Simulation summary

| Formula | System | Method | Remark | Result |
|---|---|---|---|---|
| clean Pt(111) surface | one impact of a neutral 6.8 eV Xe atom, incident at 45° from the normal, on a line that passes 1.17 Å from Pt at the top and 1.94 Å from Pt at the top, slab at 0 K, depths below the host's highest atom, negative above it | r2SCAN molecular dynamics | one trajectory, not a mean | substrate kinetic energy E_k at 119.8 fs 0.92 eV; substrate kinetic energy E_k at 143.7 fs 1.88 eV; substrate kinetic energy E_k at 201.3 fs 1.25 eV; substrate kinetic energy E_k at 256.4 fs 1.09 eV; substrate kinetic energy E_k at 284.1 fs 1.13 eV; substrate kinetic energy E_k at 339.7 fs 1.51 eV |
| Cl-terminated Si(100)-(2×1) (one Cl per dimer atom) | one impact of a neutral 35 eV Ar atom, incident along the normal, aimed at a point 0.1 Å from the highest Si atom, on a line that passes 0.75 Å from Cl 1.9 Å above the top and 0.10 Å from Si at the top, slab at 0 K, depths below the host's highest atom, negative above it | r2SCAN molecular dynamics | one trajectory, not a mean | substrate kinetic energy E_k at 311 fs 8.86 eV; substrate kinetic energy E_k at 521 fs 6.80 eV |
| clean W(100) surface | one impact of a neutral 25 eV He atom, incident along the normal, on a line that passes 1.87 Å from W at the top and 0.60 Å from W 1.5 Å below the top, slab at 0 K, depths below the host's highest atom, negative above it | r2SCAN molecular dynamics | one trajectory, not a mean | substrate kinetic energy E_k at 71.9 fs 0.29 eV |
| bare Cu(111) | one impact of a neutral 50 eV Ar atom, incident along the normal, on a line that passes 0.71 Å from Cu at the top and 1.90 Å from Cu at the top, slab at 0 K, depths below the host's highest atom, negative above it | r2SCAN molecular dynamics | one trajectory, not a mean | substrate kinetic energy E_k at 0.6 fs 0.00 eV; substrate kinetic energy E_k at 4.6 fs 0.00 eV; substrate kinetic energy E_k at 8.7 fs 0.00 eV; substrate kinetic energy E_k at 12.8 fs 0.00 eV; substrate kinetic energy E_k at 17.7 fs 0.26 eV; substrate kinetic energy E_k at 20.7 fs 4.78 eV |
| bare monoclinic HfO2(-111) | one impact of a neutral 50 eV Ar atom, incident along the normal, on a line that passes 0.80 Å from O 1.2 Å below the top and 1.59 Å from Hf 1.2 Å below the top, slab at 0 K, depths below the host's highest atom, negative above it | r2SCAN molecular dynamics | one trajectory, not a mean | substrate kinetic energy E_k at 0.8 fs 0.00 eV; substrate kinetic energy E_k at 5 fs 0.00 eV; substrate kinetic energy E_k at 9.2 fs 0.00 eV; substrate kinetic energy E_k at 13.4 fs 0.01 eV; substrate kinetic energy E_k at 17.7 fs 0.51 eV; substrate kinetic energy E_k at 22.7 fs 6.55 eV |
| free sheet of graphene | one impact of a neutral 25 eV Ar atom, incident along the normal, on a line that passes 1.10 Å from C at the top and 1.11 Å from C at the top, slab at 0 K, depths below the host's highest atom, negative above it | r2SCAN molecular dynamics | one trajectory, not a mean | substrate kinetic energy E_k at 1.2 fs 0.00 eV; substrate kinetic energy E_k at 7.1 fs 0.00 eV; substrate kinetic energy E_k at 13.2 fs 0.11 eV; substrate kinetic energy E_k at 20.2 fs 2.27 eV; substrate kinetic energy E_k at 22 fs 3.59 eV; substrate kinetic energy E_k at 48.9 fs 11.30 eV |
| clean Mo(110) surface | one impact of a neutral 25 eV Ar atom, incident along the normal, aimed at a point 0.1 Å from the middle of the widest gap between the top atoms, on a line that passes 1.56 Å from Mo at the top and 1.72 Å from Mo at the top, slab at 0 K, depths below the host's highest atom, negative above it | r2SCAN molecular dynamics | one trajectory, not a mean | substrate kinetic energy E_k at 48.8 fs 12.16 eV; substrate kinetic energy E_k at 116.5 fs 6.46 eV; substrate kinetic energy E_k at 137.1 fs 4.39 eV; substrate kinetic energy E_k at 156.3 fs 5.30 eV; substrate kinetic energy E_k at 193.9 fs 6.85 eV; substrate kinetic energy E_k at 234 fs 9.20 eV |
| pristine Si0.5Ge0.5(100) in the p(2×2) asymmetric-dimer configuration | one impact of a neutral 25 eV Ar atom, incident along the normal, aimed at a point 0.1 Å from the highest Si atom, on a line that passes 0.10 Å from Si 0.9 Å below the top and 1.97 Å from Ge 3.1 Å below the top, slab at 0 K, depths below the host's highest atom, negative above it | r2SCAN molecular dynamics | one trajectory, not a mean | substrate kinetic energy E_k at 46.7 fs 11.64 eV; substrate kinetic energy E_k at 70 fs 14.96 eV; substrate kinetic energy E_k at 113.6 fs 9.15 eV; substrate kinetic energy E_k at 155.6 fs 5.26 eV; substrate kinetic energy E_k at 197.6 fs 5.40 eV; substrate kinetic energy E_k at 233.6 fs 6.09 eV |
| monolayer of MoS2 | one impact of a neutral 25 eV Ar atom, incident along the normal, aimed at a point 0.1 Å from the highest Mo atom, on a line that passes 1.77 Å from S at the top and 1.80 Å from S at the top, slab at 0 K, depths below the host's highest atom, negative above it | r2SCAN molecular dynamics | one trajectory, not a mean | substrate kinetic energy E_k at 164.4 fs 9.44 eV; substrate kinetic energy E_k at 374.3 fs 6.15 eV |